Computed values

Formula; Space group; Functional; Remark; Formation energy [eV per atom]
PbLi₂GeS₃Se; No. 8; MS2; doubtful: it includes the strain energy of another functional's geometry; -0.87